Calculated properties

crystal & symmetry & system & functional & remark & migration barrier for diffusion in three dimensions (without zero-point energy) [eV] & migration barrier for diffusion in three dimensions (with zero-point energy) [eV] \\
\hline
hafnium carbide (HfC) & Fm-3m & F$_{i}$ migration, in its equilibrium configuration F kicks out a host C atom and occupies its site & r²SCAN & not checked against measurements; reaching this path from the most stable site may cost more & 2.75 & 2.77 \\